When tetragonal Rb2FeCl4 [I4/mmm] is calculated with r2SCAN+U, the density is 3.02 g/cm³ and the energy above competing phases is -11 meV/atom. When monoclinic RbCuMnF6 [C2/c] is calculated with r2SCAN+rVV10, the density is 3.97 g/cm³, the energy above competing phases is 16 meV/atom and the cohesive energy is 4.15 eV/atom. When monoclinic Li5FeN3 [Cc] is calculated with r²SCAN, the density is 2.73 g/cm³, the energy above competing phases is 24 meV/atom and the cohesive energy is 3.49 eV/atom. When rhombohedral Ca2Rh3Ga [R-3m] is calculated with r²SCAN, the density is 7.18 g/cm³, the energy above competing phases is -51 meV/atom, the cohesive energy is 4.53 eV/atom and the states at Fermi level is 0.41 per eV per atom.